Computed values

crystal  space group  case  functional  remark  electron affinity [eV]
Bi1 In1 Sb2 Te6  Pm  ultrathin sheet, 1 ML  rev-vdW-DF2  doubtful  5.02
Cl6 Cu2 Sn1  -  ultrathin sheet  DFT (LDA)  -  5.31
Pd1 Rb2 Se2  Immm  (100) surface, 7.6 Å thick film  DFT-PBEsol  -  2.55
Mg1 Te4 Zn3  P3m1  (11-20) surface, 4.3 Å thick film  DFT-PBEsol  -  2.95
Ga3 N1 P2  Imm2  (010) surface, 10.9 Å thick film  mBEEF  -  4.89
Bi1 F1 S1  P3m1  ultrathin sheet, 2L  mBEEF  doubtful  6.16
In1 S1 Sb1 Se2  -  neutral selenium monovacancy (V(Se)) (next to 3 Sb) in a sheet, 35 atoms/cell  DFT-HSE06  doubtful  4.28
F8 Mg1 Sr1 Zn2  Cmmm  (100) surface, 10.1 Å thick film  HISS  -  3.59
Pt1 S1 Se1  P-3m1  ultrathin sheet, 1 ML  rev-vdW-DF2  doubtful  4.34
In2Al3P5  R3m  (11-20) surface, 8.0 Å film  DFT-PBEsol  -  4.26
Cl6 Cs1 V1  C2/m  (010) surface, 10.3 Å thick film  HSE03  -  6.15
Sn2PtS5Se  -  neutral S vacancy (site 3 of 5) in a sheet, 27-atom cell  DFT-PBEsol  doubtful  4.64
Ag1 Br1 H3 N1  P21/m  (010) surface, 11.8 Å thick film  DFT-HSE06  -  2.29
Ga4 Ge1 Sb2 Te1  I-42m  (100) surface, 12.1 Å thick film  DFT-HSE06  -  3.67
Cd1 Pb1 Se2  P63mc  (10-10) surface, 7.3 Å thick film  DFT-PBEsol  -  3.95
calcium metaplumbate  Pnma  (001) surface, 11.3 Å thick film  r2SCAN+rVV10  -  5.23